Computed values

TiAl in P4/mmm, L1₀, (001)[100] shear, other stresses relaxed
functional: r²SCAN
remark: run without spin, though a magnetic state lies lower at the highest stress
strain energy (at 1.4% shear strain): 1.2 meV/atom
strain energy (at 3.5% shear strain): 7.6 meV/atom
strain energy (at 7% shear strain): 30.0 meV/atom
strain energy (at 10.5% shear strain): 65.8 meV/atom
strain energy (at 14% shear strain): 112.5 meV/atom
strain energy (at 17.5% shear strain): 165.8 meV/atom

Ru in Fm-3m, under uniaxial strain perpendicular to (110), in-plane lattice parameters fixed
functional: r²SCAN
remark: run without spin, though a magnetic state lies lower at the highest stress; past the first instability in r2SCAN
strain energy (at 6% tensile strain): 80.1 meV/atom
strain energy (at 9% tensile strain): 166.4 meV/atom
strain energy (at 12% tensile strain): 273.1 meV/atom
strain energy (at 15% tensile strain): 394.0 meV/atom
strain energy (at 18% tensile strain): 523.8 meV/atom
strain energy (at 21% tensile strain): 658.7 meV/atom

InP in F-43m, ordered Si-for-P substitution (1 per 8 P sites), In₈P₇Si (F-43m), uncharged cell, pure shear stress on (111) along [11-2], other stresses zero
functional: r²SCAN
strain energy (at 1.4% shear strain): 0.3 meV/atom
strain energy (at 3.5% shear strain): 1.8 meV/atom
strain energy (at 7% shear strain): 7.1 meV/atom
strain energy (at 10.5% shear strain): 16.0 meV/atom
strain energy (at 14% shear strain): 28.4 meV/atom
strain energy (at 17.5% shear strain): 44.0 meV/atom

CoAl in Pm-3m, under [111] uniaxial compressive stress
functional: r²SCAN
remark: past the first instability in r2SCAN
strain energy (at 30% compressive strain): 3285.1 meV/atom

Pd₂Si in P-62m, Fe₂P prototype, [10-10] tensile loading, all other stresses zero
functional: r²SCAN
remark: past the first instability in r2SCAN
strain energy (at 5% tensile strain): 11.3 meV/atom
strain energy (at 7.5% tensile strain): 24.1 meV/atom
strain energy (at 10% tensile strain): 40.5 meV/atom
strain energy (at 12.5% tensile strain): 58.7 meV/atom
strain energy (at 15% tensile strain): 77.7 meV/atom
strain energy (at 17.5% tensile strain): 98.3 meV/atom

Ga₂O₃ in R-3c, corundum lattice, stretched along [10-10] with full lateral and shear relaxation
functional: r²SCAN
strain energy (at 12.5% tensile strain): 88.1 meV/atom

GaN in F-43m, tensile axis ∥ [110], all other σij = 0
functional: r²SCAN
strain energy (at 30% tensile strain): 480.8 meV/atom
strain energy (at 32.5% tensile strain): 527.6 meV/atom

BAs in F-43m, (001)[110] shear loading, all other σij = 0
functional: r²SCAN
strain energy (at 28% shear strain): 436.1 meV/atom

RuSi in Pm-3m, tensile axis ∥ [211], all other σij = 0
functional: r²SCAN
remark: past the first instability in r2SCAN
strain energy (at 22.5% tensile strain): 278.3 meV/atom
strain energy (at 25% tensile strain): 317.8 meV/atom
strain energy (at 27.5% tensile strain): 356.3 meV/atom

Cu in Fm-3m, ordered Zr-for-Cu substitution (1 per 16 Cu sites), neutral Cu₁₅Zr cell of space group Fmmm, uniaxial tension along [110], other stress components relaxed
functional: r²SCAN
strain energy (at 7.5% tensile strain): 13.9 meV/atom
strain energy (at 10% tensile strain): 18.7 meV/atom

InAs in F-43m, (111)[-1-12] shear loading, all other σij = 0
functional: r²SCAN
strain energy (at 1.4% shear strain): 0.4 meV/atom
strain energy (at 3.5% shear strain): 2.5 meV/atom
strain energy (at 7% shear strain): 10.4 meV/atom
strain energy (at 10.5% shear strain): 24.2 meV/atom
strain energy (at 14% shear strain): 44.1 meV/atom
strain energy (at 17.5% shear strain): 70.4 meV/atom

CoSi₂ in Fm-3m, fluorite phase, (110)[001] shear deformation with the remaining strain components free to relax
functional: r²SCAN
remark: the structure may change to another form before the highest stress; past the first instability in r2SCAN
strain energy (at 14.9% shear strain): 70.4 meV/atom
strain energy (at 15.8% shear strain): 76.7 meV/atom
strain energy (at 16.6% shear strain): 83.1 meV/atom
strain energy (at 17.5% shear strain): 89.9 meV/atom
strain energy (at 21% shear strain): 123.2 meV/atom
strain energy (at 24.5% shear strain): 165.9 meV/atom